When a neutral Vac<sub>As</sub> center in chalcopyrite BeSiAs<sub>2</sub> (32-atom cell) is calculated with r²SCAN, the computed maximum gap around the Fermi energy is 0.294 eV and the computed electronic gap between occupied and empty levels is 0.138 eV.